## wurtzite SiGe in P63mc, +2.4% uniaxial strain along [11-20], other dimensions held
GFN1-xTB (tight binding) results
lowest zone-center optical phonon frequency (negative if imaginary): 64.23 cm^-1